DFT results

At the AM05 level, a (112̄0)-oriented surface of NaCuBrI in P3m1 (8.7 Å slab) shows a surface energy γ of 0.1 J/m^2.
At the DFT (r2SCAN) level, a (101̄0)-oriented surface of Nb-V-Fe compound Nb₂V₃Fe in P6₃/mmc (4.3 Å slab) shows a surface energy γ of 2.9 J/m^2.
At the PET-OMAD-S (machine-learned potential) level, a (110)-oriented surface of Pd-Ag-Al compound Pd₂Ag₂Al in I4/mmm (6.1 Å slab) shows a surface energy γ of 1.4 J/m^2.
At the DFT (LDA) level, a (110)-oriented surface of Pd-Ag-Sn compound Pd₂AgSn in Fm3̄m (4.5 Å slab) (remark: doubtful: it includes the strain energy of another functional's geometry) shows a surface energy γ of 1.2 J/m^2.
According to DFT (PBEsol), a (100)-oriented surface of Ir-Cu compound Ir₈Cu in I4/mmm (4.0 Å slab) has a surface energy γ of 3.2 J/m^2.
At the PET-OMat-S+D3(BJ) (machine-learned potential) level, a (010)-oriented surface of rubidium thallium cadmium selenide (RbTlCdSe₂) in C2/m (4.4 Å slab) shows a surface energy γ of 0.3 J/m^2.
At the PET-OMAD-S (machine-learned potential) level, a (112̄0)-oriented surface of Ti-Cu-Al compound Ti₄CuAl₃ in R3m (7.1 Å slab) shows a surface energy γ of 1.7 J/m^2.
According to PET-OMat-S (machine-learned potential), a (101̄0)-oriented surface of Ti-Co-Ga compound Ti₃Co₂Ga₃ in P6̄2m (5.7 Å slab) has a surface energy γ of 2.1 J/m^2.
At the HSE12s level, the (11-20) surface of Cd3Zn2S2Te3 in R3m (8.5 Å film) (remark: doubtful: it includes the strain energy of another functional's geometry) shows a surface energy γ of 0.2 J/m^2.
According to DFT (PBEsol), a (010)-oriented surface of Ta-Nb-Ni compound TaNbNi in Fddd (6.3 Å slab) has a surface energy γ of 2.8 J/m^2.
At the SevenNet-l3i5 (machine-learned potential) level, a (110)-oriented surface of manganese iridium silicide (Mn₂IrSi) in F4̄3m (8.1 Å slab) shows a surface energy γ of 1.8 J/m^2.
At the r2SCAN+rVV10 level, a (112̄0)-oriented surface of PdNi₃GeSi in P3m1 (5.9 Å slab) (remark: doubtful: it includes the strain energy of another functional's geometry) shows a surface energy γ of 1.9 J/m^2.
According to hybrid DFT (HSE06), the (10-10) surface of MgYAl in P63/mmc (17.4 Å film) (remark: doubtful: it includes the strain energy of another functional's geometry) has a surface energy γ of 1.5 J/m^2.
At the DFT (r2SCAN) level, a (110)-oriented surface of cesium sodium titanium bromide (Cs₂NaTiBr₆) in Fm3̄m (7.7 Å slab) (remark: doubtful: the reference from which the result counts may be unsound) shows a surface energy γ of 0.1 J/m^2.
At the DFT (LDA) level, a (100)-oriented surface of gallium aluminum antimonide (Ga₄AlSb₅) in I4̄m2 (6.5 Å slab) (remark: doubtful: it includes the strain energy of another functional's geometry) shows a surface energy γ of 0.7 J/m^2.
At the HISS level, a (111)-oriented surface of titanium rhodium boride (Ti₂Rh₆B) in Fm3̄m (4.5 Å slab) (remark: doubtful: it includes the strain energy of another functional's geometry) shows a surface energy γ of 2.5 J/m^2.
At the hybrid DFT (HSE06) level, a (112̄0)-oriented surface of yttrium lutetium scandium oxide (Y₂LuScO₆) in P6̄m2 (5.4 Å slab) shows a surface energy γ of 1.4 J/m^2.
At the r2SCAN+SOC level, a (110)-oriented surface of Y-Pd-Ga compound YPd₂Ga in Pnma (7.6 Å slab) (remark: doubtful: it includes the strain energy of another functional's geometry) shows a surface energy γ of 1.3 J/m^2.
At the DFT (r2SCAN) level, a (110)-oriented surface of Pd-Cu-In compound Pd₅CuIn₄ in P4/mmm (6.8 Å slab) shows a surface energy γ of 1.0 J/m^2.
According to SevenNet-0 (machine-learned potential), a (110)-oriented surface of V-Mo compound V₂Mo in I4/mmm (6.4 Å slab) has a surface energy γ of 3.1 J/m^2.
At the PET-OMAD-S (machine-learned potential) level, a (001)-oriented surface of hafnium palladium silicide (HfPdSi) in Pnma (15.1 Å slab) shows a surface energy γ of 2.4 J/m^2.
At the HISS+SOC level, a (010)-oriented surface of cadmium mercury oxide (Cd₂HgO₃) in Imm2 (5.4 Å slab) (remark: doubtful: it includes the strain energy of another functional's geometry) shows a surface energy γ of 0.9 J/m^2.
According to BEEF-vdW, a (100)-oriented surface of V-Mn-Al compound VMn₂Al₅ in I4/mmm (9.5 Å slab) (remark: doubtful: it includes the strain energy of another functional's geometry) has a surface energy γ of 1.8 J/m^2.
At the SevenNet-0 (machine-learned potential) level, the (100) surface of HfGe2BiO8 in I-4m2 (3.4 Å film) shows a surface energy γ of 0.6 J/m^2.
At the HSE03 level, the (001) surface of Ti8Al in I4/mmm (5.9 Å film) (remark: doubtful: it includes the strain energy of another functional's geometry) shows a surface energy γ of 1.9 J/m^2.
At the GAM level, the (110) surface of Co2NiAg in P4mm (7.3 Å film) (remark: doubtful: it includes the strain energy of another functional's geometry) shows a surface energy γ of 1.4 J/m^2.
According to vdW-DF2, a (110)-oriented surface of W-Mo compound W₅Mo in C2/m (12.0 Å slab) (remark: doubtful: it includes the strain energy of another functional's geometry) has a surface energy γ of 3.1 J/m^2.
At the SevenNet-l3i5 (machine-learned potential) level, a (001)-oriented surface of iridium indium oxide (IrInO₄) in P2/c (7.9 Å slab) shows a surface energy γ of 1.1 J/m^2.
According to N12, a (112̄0)-oriented surface of scandium oxide (ScO) in R3̄m (9.8 Å slab) (remark: doubtful: it includes the strain energy of another functional's geometry) has a surface energy γ of 1.1 J/m^2.
According to DFT (LDA), the (001) surface of ThPt2 in I4/mmm (21.5 Å film) (remark: doubtful: it includes the strain energy of another functional's geometry) has a surface energy γ of 1.3 J/m^2.
At the r2SCAN+rVV10 level, a (112̄0)-oriented surface of zirconium nickel germanide (ZrNiGe) in P6₃mc (8.1 Å slab) shows a surface energy γ of 2.5 J/m^2.
According to DFT (r2SCAN), a (101)-oriented surface of La-Sc compound La₄Sc in I4/mmm (7.2 Å slab) has a surface energy γ of 0.9 J/m^2.